Simulation summary

- SnSSe, neutral Sn vacancy (next to 4 S and 2 Se) in a sheet, 24-atom cell: LDA ionization potential 5.95 eV
- orthorhombic AlAu2V8SiB4 [Imm2]: r2SCAN energy of formation -0.34 eV per atom
- triclinic ordered Ge0.125Si0.875 [P1], neutral Ge(i) defect, in the silicon-rich limit, using a cell of 32 atoms: r2SCAN (remark: doubtful) defect formation energy 4.37 eV
- BaCaP2 [P-6m2]: MACE-MPA-0 (machine-learned potential) shear modulus (Hill average) 27.74 GPa, Young's modulus (Hill average) 69.67 GPa, elastic constant C11 90.29 GPa, elastic constant C12 46.14 GPa, elastic constant C13 17.45 GPa, elastic constant C33 88.83 GPa
- Pt4Ni5 [C2/m], (110) surface, 6.7 Å film: PBEsol density of states within about 0.2 eV of the Fermi level 1.593 states/eV per atom, spin polarisation near the Fermi level -67.44 %, largest spin moment on one atom 0.893 μB
- Hf2O [P42/mnm]: MACE-MPA-0 (machine-learned potential) volume 15.4 Å³ per atom
- Al2B6P2Sb5As [Cm]: PBEsol density of states within about 0.4 eV of the Fermi level 0.153 states/eV per atom
- monoclinic PtSnZrSe5S [Cm]: r2SCAN+rVV10 density 6.458 g/cm³, mean distance to the nearest neighbour 2.557 Å, lattice constant a 18.90 Å, lattice constant b 3.750 Å, lattice constant c 6.036 Å, β of the conventional cell 90.48 °
- W3Mo3RuIr [R3]: HSE06 density of states within about 0.4 eV of the Fermi level 0.779 states/eV per atom
- rhombohedral Al5Mo [R-3c], Mg(Mo) defect, 1/8 substitution: optB88-vdW density of states within about 0.4 eV of the Fermi level 0.304 states/eV per atom
- cubic Zn3BaP3 [Pm-3n], neutral Vac(P) defect, vs. pure elements, 28 atoms/cell: MACE-MPA-0 (machine-learned potential) defect formation energy 0.67 eV
- TiNb2 [I4/mmm]: optB88-vdW computed band gap 0.00 eV
- (100)-oriented tetragonal PbCs2Cl2Br2 surface [I4/mmm], t_film = 11.2 Å: LDA (remark: doubtful: it includes the strain energy of another functional's geometry) surface energy 0.15 J/m²
- (101)-oriented tetragonal YMg5 surface [P4/mmm], t_film = 6.7 Å: r2SCAN work function 3.60 eV
- monoclinic NbOBrI2 [C2/m], neutral Nb(I) defect (1-fold site), supercell of 30 atoms: rVV10 computed widest gap near the Fermi level 0.390 eV, computed gap between filled and empty levels 0.280 eV
- hexagonal Al3Ir [P6_3/mmc], As(Ir) defect, dopant: As, 25%: LDA density of states within about 0.4 eV of the Fermi level 0.263 states/eV per atom